Simulation summary

[rev-vdW-DF2] α-cristobalite SiO2(101) surface with 4.9 single silanol groups per nm², band of the symmetric C-H stretch of CH3 bonded to C (mixed with the symmetric C-H stretch of CH2 bonded to C and N; 2 modes per cell) at the reacting site after the step O-SiMe3* + SiH2(NEt2)2 → O-SiH2(NEt2)* + SiMe3(NEt2) (earlier: SiMe3(NMe2) binds at O-H and loses NMe2 as HNMe2), 1.6 nm² surface cell (remark: such values missed their lab check in r2SCAN+rVV10; the product may have lower forms): intensity-weighted mean harmonic frequency = 2938 cm-1
[rev-vdW-DF2] (0001) face of beta-Si3N4 carrying 6.0 NH2 sites and 6.0 NH sites per nm², band of the antisymmetric N-H stretch of weakly hydrogen-bonded NH2 bonded to Si (2 modes per cell) at the reacting site after the step N-MoF5* + NH3 → N-MoF4(NH2)* + HF (earlier: MoF6 binds at N-H and loses F as HF; one surface proton had also moved), 1.5 nm² surface cell (remark: such values missed their lab check in r2SCAN+rVV10; the product may have lower forms): intensity-weighted mean harmonic frequency = 3498 cm-1
[r2SCAN+rVV10] hydroxylated m-HfO2(-111) (2.3 terminal OH and 2.3 μ-OH per nm²), band of the bend of OH bonded to two Hf (the lower in wavenumber of 2 such; one mode per cell) at the reacting site before the step O-H* + AlEt3 → O-AlEt2* + C2H6, 1.3 nm² surface cell (remark: such values missed their lab check in r2SCAN+rVV10): band position (harmonic approximation) = 945 cm-1, harmonic wavenumber with deuterium substituted for hydrogen = 687 cm-1